Simulation summary

crystal & theory & activation energy (E$_a$) relative to the adsorbed reactant state [eV] \\
\hline
the reaction cyclo[CH(O)CH2CH2CHCHCH2CH2CH]* → cyclo[CCH2CH2CH(O)CHCH2CH2CH]* + H* on Rh(211) & RPBE//rev-vdW-DF2 & 0.44 \\